## β-Sn (100) (space group I41/amd, No. 141), film thickness 17.3 Å
DFT (PBEsol) results
electron work function: 4.10 eV
measured: work function 4.4 eV ((100) face)

## gamma-CuBr
PET-MAD-S 1.6+D3(BJ) (machine-learned potential) results
Γ-point frequency of the computational cell's topmost phonon branch: 179.5 cm-1